formula  case  method  remark  Ti self-force constant along the softest principal axis [eV/Å²]  on-site force constant of Ti along the intermediate principal axis [eV/Å²]  largest eigenvalue of the on-site force-constant matrix of Ti [eV/Å²]
4H-silicon carbide  Ti_i, 4H, Q = +2, 2 unpaired e⁻  HSE  from a small supercell, whose images affect the defect strongly  26.1  30.6  30.6